Calculated properties

EtOH adsorbed on bare Ru(0001), coverage 0.99 per nm², intact | r²SCAN+rVV10 | shortest O_ads–Ru_surf bond distance 2.25 angstrom | largest Δd(C-O) on adsorption 0.028 angstrom | largest Δd(C-H) on adsorption 0.012 angstrom | largest Δd(O-H) on adsorption 0.010 angstrom
acetone adsorbed on bare RuO2(110), undissociated, 0.85 molecules/nm² | vdW-DF2 | shortest O_ads–Ru_surf bond distance 2.18 angstrom
MeOH adsorbate on a clean RuAl(110) surface, undissociated, 1.00 molecules/nm² | rev-vdW-DF2 | shortest O_ads–Ru_surf bond distance 2.28 angstrom